Computed values

Within r2SCAN meta-GGA, Re₂TaHf [Fm3̄m] is found to have a magnetic moment of 0.00 μB per atom.
Within r2SCAN+rVV10, a film of HoTl(100) on TiN(100) is found to have a work of separation W_sep of 2.14 J m-2, a d_min (film–substrate) of 2.33 Å and a contact potential across the interface of 0.646 eV.